Computed values

Task: estimate the HSE06 result for Se on C's site in C [Fd-3m] (net spin 0 μB at charge 0 and 1 μB at charge -1, in a metastable form at charge 0) (remark: such values missed their lab check).
Answer: structural relaxation energy of the q = 0 state from the atomic positions of the q = -1 state 0.21 eV, mean number of phonons emitted (Huang–Rhys factor) on relaxing in charge state 0 from the charge -1 geometry 3.3, energy of the effective phonon mode at charge 0, 1D configuration coordinate for the 0/-1 transition 65 meV, structural relaxation energy of the q = -1 state from the atomic positions of the q = 0 state 0.19 eV, mean number of phonons emitted (Huang–Rhys factor) on relaxing in charge state -1 from the charge 0 geometry 3.1 and energy of the effective phonon mode at charge -1, 1D configuration coordinate for the 0/-1 transition 61 meV

Q: What does r2SCAN give for an O atom (bonded to 2 Ga and 1 Zn; 2.12 Å from the defect) at an O vacancy holding two H (charge +2; as one H on metal and a hydroxyl; the missing O was bonded to 2 In and 1 Zn; nearest metals In at 1.8 Å, Zn at 2.5 Å, Zn at 2.7 Å, In at 2.8 Å and Zn at 3.2 Å) in a-In–Ga–Zn–O with cation ratio In:Ga:Zn = 2:1:2 (remark: such values missed their lab check; a learned potential made the glass; the structure isn't a minimum in HSE06; includes a lasting rearrangement of the glass)?
A: The ¹⁷O QCC (C_Q) is 4.57 MHz and the EFG asymmetry parameter η is 0.63.

Task: estimate the transition-state theory on r2SCAN+rVV10 result for the reaction Ga-O-H* + Sn(NMe2)4 → Ga-O-Sn(NMe2)3* + HNMe2 (next cycle's ligand exchange; following O-H* + GaMe3 → O-GaMe2* + CH4 and then O-GaMe2* + H2O → O-GaMe(OH)* + CH4 and then O-GaMe(OH)* + H2O → O-Ga(OH)2* + CH4; the grafted Ga is bonded to one O and one OH of the surface) on hydroxylated α-cristobalite SiO2(101) (single silanols, 4.9 OH/nm²) (1.63 nm² cell) (remark: this method missed its lab check on barriers; a barrierless path may exist; a lower path may exist; the products lie above the transition state; the starting surface has a lower form).
Answer: log10(kf/s⁻¹) at 100 °C starting from the adsorbed pre-reaction complex 9.2, log10(kf/s⁻¹) at 200 °C starting from the adsorbed pre-reaction complex 10.0, log10(kf/s⁻¹) at 300 °C starting from the adsorbed pre-reaction complex 10.6 and log10(kf/s⁻¹) at 400 °C starting from the adsorbed pre-reaction complex 11.0

Task: estimate the transition-state theory on r2SCAN+rVV10 result for the reaction N-Zr(NEtMe)3* + NH3 + NH3 → N-Zr(NH2)(NEtMe)2* + HNEtMe + NH3 (co-reactant's ligand exchange; following N-H* + Zr(NEtMe)4 → N-Zr(NEtMe)3* + HNEtMe; the grafted Zr is bonded to one NH and one NH2 of the surface) on β-Si3N4(0001) with 6.0 NH2 and 6.0 NH per nm² (1.50 nm² cell) (remark: this method missed its lab check on barriers; a higher saddle may lie on the way).
Answer: log10(kf/s⁻¹) at 100 °C starting from the adsorbed pre-reaction complex -3.1, log10(kf/s⁻¹) at 200 °C starting from the adsorbed pre-reaction complex 0.0, log10(kf/s⁻¹) at 300 °C starting from the adsorbed pre-reaction complex 2.0 and log10(kf/s⁻¹) at 400 °C starting from the adsorbed pre-reaction complex 3.4

Q: What does HSE06 ΔSCF on r2SCAN+rVV10 geometries give for an S atom (bonded to O of the surface) of adsorbed atomic S on non-crystalline HfO2 carrying 6.7 OH per nm² of surface (coverage 0.84 per nm²) (remark: not checked against measurements; one small patch, and a learned potential made the glass; a bond of the surface opens)?
A: The XPS chemical shift of S 2p3/2 vs. S bonded to 2 H in H2S(g) is -2.87 eV.

Task: estimate the optB88-vdW//rev-vdW-DF2 result for NH-precovered Rh(211) (7.5 NH per nm²) with adsorbed RhCl(CO)2 (1.07 nm² cell) (remark: the same calculation in rev-vdW-DF2 missed its lab check on clean surfaces; the layer rearranges into a higher form than its reference, and a lower one may exist; an adsorbed state may be short-lived).
Answer: ΔE_ads (negative for stable adsorption) -3.10 eV

Q: What does r2SCAN give for the complex formed by a vacancy and a N substitutional in diamond-cubic Ge (at the measured lattice, charge -1, atom: Ge with 3 Ge at 2.49 to 2.50 Å, 2.0 Å from the defect) (remark: the ground state's spin is unsure)?
A: The net Bader charge on Ge in the ground state is 0.01 e and the Bader charge difference Δq of Ge (defective minus pristine crystal) is 0.01 e.

Q: What does transition-state theory on r2SCAN+rVV10 give for a single Pb adatom on monolayer 1T-PtS2 (remark: this method missed its lab check on barriers; may depend on the cell and k-mesh)?
A: The per-path rate constant for hopping in the lowest-barrier direction at 25 °C is 4.7e+10 s⁻¹.

Q: What does harmonic transition-state theory on rev-vdW-DF2 give for the elementary step (CH3)3CNH2* → CH3C(CH2)(CH3)NH2* + H* on C6H6-covered Mo(110) with 1.7 preadsorbed C6H6 per nm² (1.75 nm² cell) (remark: this method missed its lab check on clean surfaces' barriers; may be too fast, as any rise to the separated fragments isn't counted)?
A: The log10(kf/s⁻¹) at 200 °C is 7.6, the log10(kf/s⁻¹) at 300 °C is 8.4 and the log10(kf/s⁻¹) at 400 °C is 9.0.

Task: estimate the harmonic transition-state theory on optB88-vdW//rev-vdW-DF2 result for SiClI2(ads) → SiClI(ads) + I(ads) on tetragonal MoSi2(110) (Mo/Si termination) (remark: the same calculation in rev-vdW-DF2 missed its lab check on barriers; further bonds break past the saddle).
Answer: log10 of the reverse rate constant in s⁻¹ at 300 °C, per site at unit coverages 10.4

Q: What does r2SCAN give for Nb on Ag's site at the intrinsic stacking fault on (111) in Ag [No. 225]?
A: The Bader charge of Nb at the site nearest the fault plane is 1.08 e, the nearest-neighbor distance of Nb on the site nearest the fault plane is 2.909 Å, the QTAIM charge of Nb at a site remote from the fault is 1.08 e, the nearest-neighbor distance of Nb far from the fault is 2.908 Å and the defect relaxation volume away from the fault, in the bulk-like region is 1.7 Å³.

Q: What does PBEsol on HSE06 geometries give for an Au dopant on an Al site in corundum (Al2O3) (charge +1, spin 1/2, about C1 symmetry, nucleus: O with 3 Al at 1.87 to 2.02 Å and 1 Au at 1.98 Å, 1.98 Å from the atom with the most spin)?
A: The isotropic hyperfine parameter a for ¹⁷O is -11.8 MHz, the A_dip(¹⁷O) (A∥ = A_iso + 2A_dip) is -5.39 MHz, the ¹⁷O quadrupole coupling constant is -7.34 MHz and the Voronoi spin population of the atom is 0.029 electrons.